Calculated properties

We ran DFT-r2SCAN on monoclinic Ni₂Co₃O₈ (C2/m) and found that its mean absorption of a small sphere in water from 400 to 700 nm is 14.1 μm² per μm³.
When ZnCr2Te4 (Fd-3m) is calculated with DFT-r2SCAN, the mean absorption of a small sphere in water from 400 to 700 nm is 10.7 μm² per μm³.
We ran DFT-r2SCAN on tetragonal NiSbO₄ (I4₁md) and found that its mean absorption of a small sphere in water from 400 to 700 nm is 10.9 μm² per μm³.
We ran DFT-r2SCAN on orthorhombic Sc₂S (Pnma) (wavelength: 633, thickness: 10) and found that its mean absorption of a small sphere in water from 400 to 700 nm is 23.4 μm² per μm³, its mean absorption of a small sphere in water from 700 to 1350 nm is 7.4 μm² per μm³ and its mean ε2 of the transitions between bands from 800 to 2500 nm is 29.6.
When orthorhombic HfMnGe (Pnma) is calculated with DFT-r2SCAN, the mean absorption of a small sphere in water from 400 to 700 nm is 13.2 μm² per μm³.
We ran r2SCAN+rVV10 on monoclinic Ti₂VTe₄ (C2/m) and found that its mean absorption of a small sphere in water from 400 to 700 nm is 12.0 μm² per μm³.
We ran DFT-r2SCAN on Y4Si3 (I-43d) and found that its mean absorption of a small sphere in water from 400 to 700 nm is 17.5 μm² per μm³.
When Sr3Pd2Au3 (Cmcm) (wavelength: 633, thickness: 10) is calculated with DFT-PBEsol, the mean absorption of a small sphere in water from 400 to 700 nm is 24.1 μm² per μm³, the mean absorption of a small sphere in water from 700 to 1350 nm is 8.3 μm² per μm³ and the mean ε2 of the transitions between bands from 800 to 2500 nm is 27.5.
When Sm3NiSi2 (Pnma) (wavelength: 633, thickness: 10) is calculated with DFT-PBEsol, the mean absorption of a small sphere in water from 400 to 700 nm is 17.2 μm² per μm³, the mean absorption of a small sphere in water from 700 to 1350 nm is 5.4 μm² per μm³ and the mean ε2 of the transitions between bands from 800 to 2500 nm is 32.6.
When tetragonal Sc₅SiSe₄ (I4/m) (wavelength: 633, thickness: 10) is calculated with DFT-PBEsol, the mean absorption of a small sphere in water from 400 to 700 nm is 17.4 μm² per μm³, the mean absorption of a small sphere in water from 700 to 1350 nm is 13.9 μm² per μm³ and the mean ε2 of the transitions between bands from 800 to 2500 nm is 6.0.
We ran r2SCAN+rVV10 on VTe5 (Cmcm) and found that its mean absorption of a small sphere in water from 400 to 700 nm is 14.5 μm² per μm³.
When ZrFe3Si2 (Pmmn) (wavelength: 633, thickness: 10) is calculated with DFT-r2SCAN, the mean absorption of a small sphere in water from 400 to 700 nm is 14.2 μm² per μm³, the mean absorption of a small sphere in water from 700 to 1350 nm is 5.1 μm² per μm³ and the mean ε2 of the transitions between bands from 800 to 2500 nm is 35.9.
When rhombohedral LuScO₂ (R-3m) is calculated with DFT-r2SCAN, the mean absorption of a small sphere in water from 400 to 700 nm is 37.1 μm² per μm³.
We ran DFT-r2SCAN on monoclinic Nd₅Co₂O₁₂ (C2/m) and found that its mean absorption of a small sphere in water from 400 to 700 nm is 8.3 μm² per μm³.
We ran DFT-r2SCAN on hexagonal TiCuIn (P6₃/mmc) and found that its mean absorption of a small sphere in water from 400 to 700 nm is 17.4 μm² per μm³.
We ran DFT-PBEsol on HfNi12Zn3 (Im-3m) (wavelength: 633, thickness: 10) and found that its mean absorption of a small sphere in water from 400 to 700 nm is 15.5 μm² per μm³, its mean absorption of a small sphere in water from 700 to 1350 nm is 3.7 μm² per μm³ and its mean ε2 of the transitions between bands from 800 to 2500 nm is 53.6.
When monoclinic BiNiO₃ (P2₁/c) is calculated with r2SCAN+rVV10, the mean absorption of a small sphere in water from 400 to 700 nm is 16.8 μm² per μm³.
We ran r2SCAN+rVV10 on monoclinic ZrV₂Te₄ (C2/m) and found that its mean absorption of a small sphere in water from 400 to 700 nm is 11.0 μm² per μm³.
When ScNiBC (P4/nmm) (wavelength: 633, thickness: 10) is calculated with DFT-PBEsol, the mean absorption of a small sphere in water from 400 to 700 nm is 14.8 μm² per μm³, the mean absorption of a small sphere in water from 700 to 1350 nm is 5.5 μm² per μm³ and the mean ε2 of the transitions between bands from 800 to 2500 nm is 31.2.
When hexagonal Zr₅Si₃N (P6₃/mcm) (wavelength: 920, thickness: 10) is calculated with DFT-r2SCAN, the mean absorption of a small sphere in water from 400 to 700 nm is 11.6 μm² per μm³, the mean absorption of a small sphere in water from 700 to 1350 nm is 5.5 μm² per μm³ and the mean ε2 of the transitions between bands from 800 to 2500 nm is 26.0.
We ran DFT-PBEsol on monoclinic NbCo₂B (P2₁/c) (wavelength: 920, thickness: 10) and found that its mean absorption of a small sphere in water from 400 to 700 nm is 9.3 μm² per μm³, its mean absorption of a small sphere in water from 700 to 1350 nm is 3.28 μm² per μm³ and its mean ε2 of the transitions between bands from 800 to 2500 nm is 46.1.
When monoclinic Sc₄Zn (C2/m) (wavelength: 633, thickness: 10) is calculated with DFT-r2SCAN, the mean absorption of a small sphere in water from 400 to 700 nm is 20.7 μm² per μm³, the mean absorption of a small sphere in water from 700 to 1350 nm is 6.0 μm² per μm³ and the mean ε2 of the transitions between bands from 800 to 2500 nm is 35.2.
When PrPd2O4 (I41/a) (wavelength: 633, thickness: 10) is calculated with DFT-PBEsol, the mean absorption of a small sphere in water from 400 to 700 nm is 7.1 μm² per μm³, the mean absorption of a small sphere in water from 700 to 1350 nm is 11.8 μm² per μm³ and the mean ε2 of the transitions between bands from 800 to 2500 nm is 4.58.
We ran DFT-r2SCAN on orthorhombic CoB (Pnma) and found that its mean absorption of a small sphere in water from 400 to 700 nm is 16.4 μm² per μm³.